Computed values

Q: What does DFT (PBEsol) give for Te on the S site (site 2 of 3) in Sr₂SiS₄ [P2₁/m, no. 11] (1 of 16 replaced)?
A: The substitution energy E_sub is 1.27 eV.

Q: What does DFT (PBEsol) give for a neutral Mo monovacancy (14-fold site) in Mo₂N (dimolybdenum nitride) [Pmmn, no. 59] (simulation box of 24 atoms)?
A: The density of electronic states g(E) within roughly 0.4 eV on either side of the Fermi level is 0.529 states/eV per atom.

Task: estimate the MACE-MPA-0 (machine-learned potential) result for CoNi₃Cu₄ [R3m, no. 160].
Answer: C44 57.70 GPa, Poisson's ratio νH in the Hill approximation 0.310, speed of sound (longitudinal, polycrystalline) 5.401 km/s, shear sound speed (polycrystalline) 2.834 km/s and Debye temperature (elastic) 419.6 K

Task: estimate the r2SCAN meta-GGA result for a (010)-oriented surface of Cu₅P₂ [Ibam, no. 72] (11.1 Å thick layer).
Answer: mean nearest-neighbour distance 2.296 Å, separation of the film's two opposite outermost atomic planes 10.05 Å and closest atom–atom distance 2.229 Å

Task: estimate the HSE12 result for Zn6S5Se [C2].
Answer: calculated E_gap 3.43 eV

Experimentally, undoped MgSiP2 (chalcopyrite, I-42d) has a band gap of 2.03 eV.
Task: estimate the optB86b-vdW result for Bi on the Si site in chalcopyrite magnesium silicon phosphide [I4̄2d, no. 122] (1 of 10 replaced).
Answer: calculated width of the largest electronic gap close to EF 0.822 eV and calculated energy gap between occupied and unoccupied states 0.000 eV

Task: estimate the DFT (PBEsol) result for the (001) surface of Y2CoAl4Ge2 [I4/mmm] (9.7 Å film).
Answer: work function Φ 2.84 eV

Q: What does HSE06 hybrid DFT give for the neutral C interstitial in HfN (hafnium nitride) [P6₃/mmc, no. 194] (simulation box of 36 atoms)?
A: The density of electronic states g(E) within roughly 0.4 eV on either side of the Fermi level is 0.195 states/eV per atom.

Q: What does DFT-LDA give for Se on the Zn site in beta-zinc molybdate (1 of 4 replaced) (remark: doubtful: differences from other cells or methods may come from unequal k-meshes, smearings or other settings)?
A: The max. atomic spin moment ms is 0.805 μ_B.

Task: estimate the r2SCAN meta-GGA result for a (112̄0)-oriented surface of MgPbSSe [P6̄m2, no. 187] (10.0 Å thick layer).
Answer: electron affinity χ 3.93 eV

Task: estimate the optPBE-vdW result for a (100)-oriented surface of AlSb (aluminum antimonide) [P4₂/mnm, no. 136] (11.2 Å thick layer) (remark: doubtful: it includes the strain energy of another functional's geometry).
Answer: surface energy γ 0.47 J/m2

Q: What does HISS give for Cl on the I site in AlSeI [C2/m, no. 12] (1 of 12 replaced)?
A: The calculated width of the largest electronic gap close to EF is 3.139 eV and the calculated energy gap between occupied and unoccupied states is 3.139 eV.

Q: What does DFT (PBEsol) give for Sc₆MgZnO₂ [Fm3̄m, no. 225]?
A: The atomic volume is 16.8 Å³/atom.

Q: What does r2SCAN meta-GGA give for neutral antisite Si on the Ir sublattice in SrIr₂Si₂ [I4/mmm, no. 139] (pure-element reservoirs, 45-atom supercell)?
A: The defect formation enthalpy ΔHf is 2.98 eV.

Q: What does DFT (PBEsol) give for CoPt2Cu2 [R-3m]?
A: The shear sound speed (polycrystalline) is 2.537 km/s and the Debye temperature (elastic) is 360.0 K.

Q: What does r2SCAN meta-GGA give for a (010) film of IrCo (about 8 Å thick ({0001} on the underlying hexagonal axes))?
A: The density of electronic states g(E) within roughly 0.2 eV on either side of the Fermi level is 1.182 states/eV per atom, the electron spin polarization in an energy window around EF is -9.55 % and the max. atomic spin moment ms is 2.022 μ_B.